- Co3Pd3Ni2 (Pmm2): PET-OMat-S (machine-learned potential) (remark: without LO-TO splitting) highest-frequency Γ mode without LO–TO splitting 236 cm⁻¹